DFT results

Task: estimate the DFT-r2SCAN result for LaMgHg (space group P-62m).
Answer: magnetic moment 0.0 μB/atom

Q: What does r²SCAN+rVV10 give for Cs2CeI6 (space group Fm-3m)?
A: The density is 4.70 g/cm³, the formation energy with respect to competing phases is -12 meV/atom and the cohesion energy is 3.20 eV per atom.

Q: What does DFT-HSE06 give for NaScS2O8 (space group C2/m)?
A: The calculated band gap Eg is 6.2 eV.

Task: estimate the r²SCAN+rVV10 result for AlNaSeS (space group Pna2_1) (remark: without LO-TO splitting).
Answer: highest Γ-point phonon frequency 484 cm⁻¹

Q: What does DFT-r2SCAN give for Zn4Au3Cs (space group P4/mmm)?
A: The volume is 24 Å^3/atom.

Q: What does DFT-r2SCAN give for Li4PdF2 (space group I4/mmm)?
A: The volume is 11 Å^3/atom.

Q: What does optB86b-vdW give for In2S2Br (space group C2/m)?
A: The density is 4.62 g/cm³ and the formation energy with respect to competing phases is 55 meV/atom.

Q: What does HSE06 with spin-orbit coupling give for AtO3H (space group P212121)?
A: The valley splitting energy at the top of the valence band with the HSE06 hybrid functional is 99 meV and the Eg^dir − Eg (HSE06+SOC) is 0.12 eV.

Task: estimate the a calculation of effective masses (r²SCAN on HSE06+D3's structure, without spin-orbit coupling) result for ordered In0.5Ga0.5Te (space group Pm).
Answer: average hole effective mass 0.23 mₑ, m*_DOS,e 0.47 mₑ, m*e along the lightest axis 0.22 mₑ, effective electron mass mn* in the direction of largest mass 0.35 mₑ, interband spacing to the next-higher band at the electron band edge 0.03 eV and hole DOS mass 0.37 mₑ

Q: What does r²SCAN+rVV10, from the Fermi surface give for Li2Zn5 (space group P6/mmm)?
A: The mean plasma frequency is 6.66 eV.

Task: estimate the DFT-HSE06 result for vacancy-ordered double perovskite potassium hexachloropalladate(IV) (space group Fm-3m).
Answer: calculated direct gap Eg^dir 2.18 eV

Q: What does HSE06, on the structure from r²SCAN+rVV10, of the electrons alone, at long wavelengths give for Sn2RbCl5 (space group I4/mcm)?
A: The HSE06 birefringence is 0.239 and the n (HSE06) is 1.956.

Q: What does DD-r²SCANH with spin-orbit coupling give for CuNa2CsO2 (space group I4/mmm)?
A: The calculated band gap Eg is 4.7 eV.

Task: estimate the r²SCAN+rVV10 result for Bi2Sr3O3Te3 (space group R3m).
Answer: formation energy from the elements -1.7 eV per atom

Q: What does DFT-PBEsol give for titanium tin carbide (space group R3m)?
A: The ρel-ph (T = 300 K, lowest-resistivity direction) is 9.00 μΩ·cm, the ratio of the resistivity along the least conductive direction to that along the most conductive is 4.45, the resistivity due to phonon scattering at 77 K, calculated with Ziman's formula is 1.22 μΩ·cm, the relative temperature coefficient of the electron-phonon resistivity, d(ln ρ)/dT, at 300 K is 0.42 % per K, the Drude relaxation time at 300 K is 19.6 fs and the plasma frequency (PBEsol) is 4.54 eV.

Task: estimate the r²SCAN+rVV10 result for Cu2WSe4 (space group I-42m).
Answer: formation energy from the elements -0.4 eV per atom

Q: What does DFT-r2SCAN give for ZnICl (space group P3_1)?
A: The ε∞ is 3.59.

Q: What does r²SCAN+rVV10 give for K2PtH4 (space group P42/mnm)?
A: The formation energy from the elements is -0.5 eV per atom.

Q: What does DFT-r2SCAN give for layered perovskite TiYNaO4 (space group P-42_1m) (window: 120 400)?
A: The frequency of the most intense Raman mode in the 120–400 cm⁻¹ range is 312 cm⁻¹, the Raman scattering efficiency of the strongest peak in the 120–400 cm⁻¹ range is 172.5 10⁻⁹ per cm and steradian, the total Raman dS/dΩ (non-LO modes, 120–400 cm⁻¹) is 547.8 10⁻⁹ per cm and steradian, the peak area of the strongest Raman mode in the 120–400 cm⁻¹ region normalized to the area of the entire spectrum is 18 % and the maximum zone-center phonon frequency without the nonanalytic correction is 910 cm⁻¹.

Task: estimate the r²SCAN+rVV10 result for 2H-cadmium iodide.
Answer: density 5.65 g/cm³, formation energy with respect to competing phases -80 meV/atom and cohesion energy 2.12 eV per atom
Measurements on it find a density of 5.67 g/cm³ (α (C6)) and a cohesive energy of 126 kcal/mol (CdI2 type).

Task: estimate the DFT-r2SCAN result for MgCdSn2P4 (space group I-4).
Answer: formation energy from the elements -0.3 eV per atom

Task: estimate the DFT-r2SCAN result for Mn2LuB6 (space group Immm).
Answer: shear elastic modulus 173.7 GPa and Young's modulus 409 GPa

Q: What does DFT-r2SCAN give for Cu3NiNaAs2 (space group R3m)?
A: The transport spin polarisation Pt (negative for minority spin) is 0.0 %, the minimum plasma frequency over all directions is 1.50 eV, the intraband plasma frequency maximised over crystal directions is 4.79 eV, the resistivity–MFP product is 15.6 10⁻¹⁶ Ω m², the resistivity × electron MFP, best axis is 11.1 10⁻¹⁶ Ω m² and the product of bulk resistivity and mean free path along the least favourable axis is 81.7 10⁻¹⁶ Ω m².

Q: What does DFT-r2SCAN give for TlAu2Ba2 (space group P4/mbm)?
A: The density is 9.06 g/cm³, the formation energy with respect to competing phases is 15 meV/atom, the cohesion energy is 3.30 eV per atom and the density of states at the Fermi energy is 0.63 per eV per atom.

Task: estimate the a learned potential, on a structure that the potential relaxed and DFT didn't result for CaNiZnGe (space group Cmcm).
Answer: MLIP-relaxed volume (no DFT relaxation) 18.50 Å^3/atom, E_f (MLIP energy and geometry, not DFT-relaxed) -0.432 eV per atom and MLP-predicted formation energy with respect to competing phases for a structure relaxed by the MLP only, without DFT 58 meV/atom

Task: estimate the Boltzmann equation in r²SCAN+D4 result for NbOCl2 (space group C2) (temperature: 300).
Answer: Tr(κL)/3 at 300 K from DFT (r2SCAN) and the Boltzmann transport equation 8.41 W/(m K)

Task: estimate the r²SCAN, from the Fermi surface result for TiTeSe (space group P2_1/m).
Answer: mean plasma frequency 1.63 eV

Q: What does r²SCAN+D3 give for ArCl2 (space group Ibam)?
A: The calculated band gap Eg is 2.5 eV.

Task: estimate the DFT-r2SCAN result for NaZnAs (space group Pca21).
Answer: effective mass of electrons 0.17 mₑ

Q: What does DFT-r2SCAN give for IrYP (space group P2_13)?
A: The calculated band gap Eg is 0.0 eV.

Q: What does r²SCAN, for the best-conducting or the mean polarisation give for Na2Hg3PbBi4 (space group P4/mmm)?
A: The first plasmon energy Ep (best-conducting or mean polarisation) is 11.22 eV.

Task: estimate the PBE, for the best-conducting or the mean polarisation result for Sn2In2Pd (space group P4bm) (wavelength: 532, thickness: 10).
Answer: first plasmon energy Ep (best-conducting or mean polarisation) 11.93 eV